r²SCAN+rVV10 run on C5H12BaCl2O11P2 (C2/m) finished: exfoliation energy = 10.9 meV/Å², exfoliation energy = 10 meV/atom, layer ionisation energy = 6.50 eV, layer electron affinity = 1.66 eV
r²SCAN+rVV10 run on NaBC6H3F5 (P21) finished: exfoliation energy = 11.8 meV/Å², exfoliation energy = 10 meV/atom, layer ionisation energy = 6.90 eV, layer electron affinity = 2.64 eV
r²SCAN+rVV10 run on HgPdBr4 (P21/c) finished: exfoliation energy = 13.0 meV/Å², exfoliation energy = 60 meV/atom, layer ionisation energy = 6.42 eV
r²SCAN+rVV10 run on CuSO4 (P21/m) finished: exfoliation energy = 16.7 meV/Å², exfoliation energy = 44 meV/atom, layer ionisation energy = 7.79 eV, layer electron affinity = 6.23 eV
r²SCAN+rVV10 run on PdTiTe4 (P2/m) finished: exfoliation energy = 22.4 meV/Å², exfoliation energy = 99 meV/atom, layer states at Fermi level = 0.59 per eV per atom, layer work function = 4.90 eV, layer thickness between outermost nuclei = 3.36 Å
r²SCAN+rVV10 run on KLiPbS2 (C2/m) finished: exfoliation energy = 17.1 meV/Å², exfoliation energy = 61 meV/atom, exfoliation energy from a better stacking = 17.6 meV/Å²
r²SCAN+rVV10 run on Ba8RhPt3 (R-3m) finished: exfoliation energy = 31.6 meV/Å², exfoliation energy = 189 meV/atom, layer states at Fermi level = 0.85 per eV per atom, layer work function = 2.25 eV, layer thickness between outermost nuclei = 3.24 Å
r²SCAN+rVV10 run on Zr3Se2 (I4/mmm) finished: exfoliation energy = 32.9 meV/Å², exfoliation energy = 86 meV/atom, layer states at Fermi level = 0.28 per eV per atom, layer work function = 4.03 eV, layer thickness between outermost nuclei = 5.69 Å
r²SCAN+rVV10 run on Nb2MoSe6 (C2/m) finished: exfoliation energy = 23.0 meV/Å², exfoliation energy = 79 meV/atom, exfoliation energy from a better stacking = 24.6 meV/Å², layer states at Fermi level = 0.26 per eV per atom, layer band overlap = 0.10 eV
r²SCAN+rVV10 run on SrAu2SnS4 (I222) finished: exfoliation energy = 29.3 meV/Å², exfoliation energy = 181 meV/atom, layer ionisation energy = 6.52 eV
r²SCAN+rVV10 run on Ca(NH3)(H5BN)2 (P21/c) finished: exfoliation energy = 21.4 meV/Å², exfoliation energy = 20 meV/atom, layer ionisation energy = 5.36 eV, layer electron affinity = 0.61 eV, layer thickness between outermost nuclei = 8.99 Å
r²SCAN+rVV10 run on AgV2S4 (P3m1) finished: exfoliation energy = 26.9 meV/Å², exfoliation energy = 35 meV/atom, exfoliation energy from a better stacking = 27.4 meV/Å², layer states at Fermi level = 0.30 per eV per atom, layer work function = 5.96 eV
r²SCAN+rVV10 run on Cu2TcBr6 (R-3) finished: exfoliation energy = 17.6 meV/Å², exfoliation energy = 72 meV/atom, layer ionisation energy = 5.96 eV, layer electron affinity = 5.21 eV
r²SCAN+rVV10 run on Na2ReCl6 (R-3) finished: exfoliation energy = 11.1 meV/Å², exfoliation energy = 48 meV/atom, layer ionisation energy = 7.00 eV
r²SCAN+rVV10 run on SbSeF (P3m1) finished: exfoliation energy = 20.4 meV/Å², exfoliation energy = 92 meV/atom, layer step in vacuum level = 0.05 eV
r²SCAN+rVV10 run on AmSe2I2 (P-1) finished: exfoliation energy = 14.5 meV/Å², exfoliation energy = 73 meV/atom, layer states at Fermi level = 0.21 per eV per atom, layer band overlap = 0.05 eV